Simulation summary

CuAl2 (θ phase) (211) twin boundary with Ge on Al sites, area per solute atom of 0.74 nm² by r²SCAN (remark: not checked against measurements) => impurity segregation energy at the most favourable site with respect to a substitutional lattice site in bulk CuAl2 (negative = exothermic) -0.02 eV
Si substituting for Cu at the coincidence interface of Al-terminated θ-CuAl2(001) with Ti(0001), one solute atom per 1.08 nm², matched at 3:15 surface cells, rotated by 15°, Ti strained by 0.1% and -3.6% by RPBE (remark: not checked against measurements; an idealized interface, with no sites tried inside the Ti; the partner has distorted; the interface was relaxed in a higher electronic state; the solute relaxes over 1 Å off that site) => impurity segregation energy at the most favourable site with respect to a substitutional lattice site in bulk CuAl2 (negative = exothermic) -1.08 eV
Al substituting for Cu at the coincidence interface of Al-terminated θ-CuAl2(001) with N-terminated WC-type TaN(0001), antisite on the most compressed Cu position, 1 antisite per 1.08 nm² of interface area, 3:15 surface unit-cell matching, 15° relative rotation, TaN strains 0.1% and -3.7% by r²SCAN (remark: not checked against measurements; an idealized interface, with no sites tried inside the TaN) => energy change on moving the solute from a substitutional site in bulk CuAl2 to the segregation site -0.14 eV